When ordered In0.5Ga0.5S [P3m1, No. 156] is calculated with LDA, the effective mass of electrons is 0.14 m_e.

We ran WC on Ca2PbSnO6 [Pmm2] (on the lattice of Ca2TiSnO6) and found that its effective mass of electrons is 0.21 m_e.